Calculations on tetragonal Pd$_{5}$Cu$_{2}$Sb [I4/mmm, tetragonal] with r²SCAN yield a heat of formation of -0.27 eV/atom. Calculations on orthorhombic Sr$_{3}$Au$_{3}$Sn$_{2}$ [Cmcm, orthorhombic] with r²SCAN yield an avg. Bader vol. (Sr) of 20.8 Å³, an avg. Bader vol. (Au) of 33.7 Å³ and an avg. Bader vol. (Sn) of 29.1 Å³.